Computed values

| Crystal | System | Functional | Single-atom (Einstein) wavenumber (stiffest axis, with all other atoms held) [cm-1] | Single-atom (Einstein) wavenumber (middle axis, with all other atoms held) [cm-1] | Single-atom (Einstein) wavenumber (softest axis, with all other atoms held) [cm-1] |
|---|---|---|---|---|---|
| argutite (GeO$_{2}$) | nearest-neighbor Si$_\text{Ge}$–Vac$_\text{O}$ pair, charge 0, C2v symmetry, atom: the defect's Si, with 5 O as neighbours | r2SCAN meta-GGA | 582 | 542 | 500 |